The recoil ejection of AlF2 from the surface of rearranged form of amorphous Al2O3 with OH, then modified (added HF: 5.4 per nm²) (kick along the outward normal to the group AlF2 as a whole, which has 2 Al-O and 1 Al-F bonds to the surface and whose Al lies 1.29 Å below the highest atom, 1.11 nm² cell at 0 K, one trajectory after a recoil of 10.2 eV, the departing fragment being the kicked atoms with any ligands that hung on them, less any that have broken away) was studied in r2SCAN molecular dynamics (remark: may be off, as the trajectory didn't conserve energy well; a learned potential made the glass), where its total on-site magnetic moment of the departing fragment's atoms at 10.3 fs equals 0.00 μB, its total on-site magnetic moment of the departing fragment's atoms at 20.8 fs equals 0.00 μB, its total on-site magnetic moment of the departing fragment's atoms at 32.8 fs equals 0.00 μB, its total on-site magnetic moment of the departing fragment's atoms at 47.8 fs equals 0.00 μB, its total on-site magnetic moment of the departing fragment's atoms at 65.8 fs equals 0.00 μB and its total on-site magnetic moment of the departing fragment's atoms at 98.17 fs equals 0.00 μB.